Calculated properties

Within r²SCAN+rVV10, one W atom on free-standing monolayer 1T-SnS2 with two S vacancies, one in each face and as close as they can be (where it lands) is found to have a Bader charge of W of 0.95 e, a Hirshfeld moment of W of 0.00 μB, a net spin moment of 0 μB, a shortest W-S distance of 2.21 Å and a shortest W-Sn distance of 2.59 Å.
Within r²SCAN on r²SCAN+rVV10 geometries, a W atom (bonded to 6 C) of intact adsorbed W(CO)6 on bare, unpassivated (0001) surface of the α polymorph of Al2O3 (adsorbate coverage of 0.73 per nm²) (remark: less sure, as electrons probably drifted into a level that the hole pulls down) is found to have a Bader charge of W (with the core hole, counting its charge) of 1.33 e and an adsorbate's gain of Bader electrons with the core hole (which overstates the charge transfer) of 0.16.
Within r2SCAN, vacancy-mediated tungsten diffusion in Nb4N3 (I4/mmm) (occupying the Nb lattice site, associated with a missing Nb atom) is found to have a Bader charge of W (in the lowest state) of 1.00 e, a magnetic moment of W (in the lowest state) of 0.0 μB, a relaxation volume (in the lowest state) of -6.0 Å³ and a shortest W-N distance (in the lowest state) of 2.06 Å.
Within r²SCAN+rVV10, one W atom on free-standing graphene with a Stone-Wales defect (where it lands) is found to have a Bader charge of W of 1.38 e, a Hirshfeld moment of W of 1.26 μB, a net spin moment of 2 μB and a shortest W-C distance of 1.96 Å.
A W atom (bonded to 2 O at 2.06 to 2.43 Å and 8 W at 2.60 to 3.27 Å; in the electrode's outer plane) in a stack of W(110)/m-HfO2(010)/W(110) stack with 5.6 extra O atoms per nm² was studied in r2SCAN (remark: one small model of the interface), where its Bader charge of W (ground state) equals 0.41 e.
Within r²SCAN on r²SCAN+rVV10 geometries, a surface W atom (bonded to 10 W, and to Cl of the adsorbate; level with the adsorbate-free surface's top heavy atom; one of 5 alike) beside reacted Si2Cl6 (split into ClSi (on W), Cl2Si (on W) and 3 × Cl (on W)) on bare W(110) (coverage 0.88 per nm²) (remark: other products may be lower) is found to have a Bader charge of W (ground state) of 0.11 e, a Bader charge of W (with the core hole, counting its charge) of -0.45 e and a range of the initial-state W 4f7/2 shifts over the like atoms (highest less lowest) of 0.15 eV.
Within r²SCAN on r²SCAN+rVV10 geometries, a W atom (in F5W; bonded to 5 F, and to N of the surface) of the adsorbed product of the step N-H* + WF6 → N-WF5* + HF on NH2/H-terminated AlN(10-10) (one NH2 on each top-layer Al, one H on each top-layer N) (adsorbate coverage of 1.08 per nm²) (remark: the product may have lower forms; less sure, as electrons probably drifted into a level that the hole pulls down) is found to have a Bader charge of W (with the core hole, counting its charge) of 2.93 e and an adsorbate's gain of Bader electrons with the core hole (which overstates the charge transfer) of 0.62.
Tungsten on the tantalum site (WTa) in Ta4N3 (I4/mmm) (ordered alloy, most stable of the symmetry-inequivalent sites) was studied in r2SCAN, where its Bader charge of W equals 0.88 e, its magnetic moment of W equals 0.0 μB, its relaxation volume equals -1.7 Å³ and its shortest W-N distance equals 2.13 Å.
Within r2SCAN, a W atom (bonded to 13 W at 2.68 to 3.38 Å; 1.6 Å into the electrode from the electrode's outer plane that the polarization points away from) in a stack of orthorhombic Hf0.5Zr0.5O2 film between (001)-oriented tungsten electrodes, with 6.0 extra oxygen atoms per square nanometer (remark: one small model of the interface; the stack has a lower, rebuilt form) is found to have a Bader charge of W (ground state) of -0.01 e.
The complex formed by carbon on the sulfur site and a sulfur vacancy defect (CS–VS) in 2H-WS2 (P63/mmc) (2H polytype, at the measured lattice, charge 0, atom: W with 1 C at 1.97 Å and 4 S at 2.37 to 2.39 Å, 2.0 Å from the defect) was studied in r2SCAN, where its Bader charge of W (ground state) equals 1.41 e and its change in the Bader charge of W (from the perfect crystal) equals 0.03 e.
Within r2SCAN, tungsten on the niobium site (WNb) in Nb2N (P-31m) is found to have a Bader charge of W of 0.31 e, a magnetic moment of W of 0.0 μB, a relaxation volume of -2.1 Å³ and a shortest W-N distance of 2.10 Å.
Within r2SCAN, vacancy-mediated tungsten diffusion in TiN (Fm-3m) (occupying the Ti lattice site, associated with a missing Ti atom) is found to have a Bader charge of W (in the lowest state) of 1.90 e, a magnetic moment of W (in the lowest state) of 0.0 μB, a relaxation volume (in the lowest state) of -2.3 Å³ and a shortest W-N distance (in the lowest state) of 2.08 Å.